Computed values

formula & space group & method & result \\
\hline
Y2PtSi2 & C2/m & DFT-r2SCAN & ω_p 2.90 eV; rms band velocity at the Fermi level 3.63 ×10⁵ m/s; interconnect figure of merit ρλ 24.0 ×10⁻¹⁶ Ω m²; lowest plasma frequency ω_p 2.58 eV; highest plasma frequency ω_p in any direction 3.15 eV; figure of merit ρλ along the optimal transport axis 21.7 ×10⁻¹⁶ Ω m² \\
La2Zn3Ga4Al & P-4m2 & DFT-r2SCAN & absolute value of the nuclear quadrupole coupling constant of aluminum 6.38 MHz; maximum aluminum nuclear quadrupole resonance (NQR) frequency 1.91 MHz \\